Simulation summary

At the SevenNet-0 (machine-learned potential) level, Ba2O6TiZr (Fm-3m) (R3m symmetry prior to optimization) shows an energy relative to the Fm-3m structure of 0.00 meV/atom.
According to RPBE, Cu2Te (I41/amd) has an energy relative to the Fm-3m structure of 42.33 meV/atom.
At the r2SCAN level, S2Zr (P42/nmc) (remark: doubtful: it includes the strain energy of another functional's geometry) shows an energy relative to the Fm-3m structure of -64.03 meV/atom.
At the r2SCAN level, tetragonal Br6K2Sn shows an energy relative to the Fm-3m structure of -9.82 meV/atom.